Fe₅Ir (#65); GGA-PBEsol; bulk modulus K 207 GPa
Sr2Ni2Sb2N (P-1); r²SCAN+rVV10; average DOS within approximately ±0.4 eV of the Fermi level 0.548 states/eV per atom
SrCa₅S₆ (#12); PET-MAD-S 1.6+D3(BJ) (machine-learned potential); bulk modulus K 60 GPa
AuAg₅Zn₆ (#65), (010) facet, film 19.7 angstroms in thickness; r²SCAN+D3(BJ); workfunction 4.63 eV
PbGeI₄ (#12), Al at the Pb position (AlPb), with 25% aluminum; r²SCAN+rVV10; lattice parameter a 14.23 Å; cell length b 4.334 Å; unit-cell parameter c 7.550 Å; average distance from the dopant site to its 6 nearest neighbors 2.961 Å; relative change in volume per atom -2.368 %
Sc2Bi2Sb2Te9, sheet; HSEsol; calculated widest band gap in the vicinity of the Fermi level 1.413 eV; calculated gap between the highest occupied and lowest unoccupied levels 1.413 eV
YAlGeO5 (Pbam), Si substituting for Ge, 1 in 4; MACE-MPA-0 (machine-learned potential); substitutional energy -2.92 eV
La2PdNiSb2 (P-6m2); r²SCAN; volume 24.7 Å^3/atom